According to DFT-PBE, GaAlNP [P3m1, #156] has a lowest optical phonon at the zone centre (negative if imaginary) of 119.3 cm⁻¹. According to DFT-PBEsol, Na₂AgSbBr₆ [Fm-3m, #225] has a lowest optical phonon at the zone centre (negative if imaginary) of -59.40 cm⁻¹. According to PET-MAD-S 1.6 (machine-learned potential), Th₃Al₂ [P4/mbm, #127] (under biaxial strain of +1.5% in the (001) plane) has a lowest optical phonon at the zone centre (negative if imaginary) of 47.09 cm⁻¹. According to DFT-PBE, ScTaO₄ [Cmmm, #65] (under biaxial strain of -1.2% in the (001) plane) has a lowest optical phonon at the zone centre (negative if imaginary) of -57.34 cm⁻¹ and a mean electronic relative permittivity of 5.298. According to PET-OMat-S (machine-learned potential), CaMoSe₂Cl [I-4m2, #119] has a lowest optical phonon at the zone centre (negative if imaginary) of 27.06 cm⁻¹. According to DFT-r2SCAN, wurtzite CdSe [P63mc] (-2.4% biaxial strain in the (0001) plane) has a lowest optical phonon at the zone centre (negative if imaginary) of 31.02 cm⁻¹. At the DFT-PBEsol level, SiSn [R-3m, #166] shows a lowest optical phonon at the zone centre (negative if imaginary) of 50.74 cm⁻¹. According to AM05, BaAl₄ [I4/mmm, #139] has a lowest optical phonon at the zone centre (negative if imaginary) of 81.78 cm⁻¹.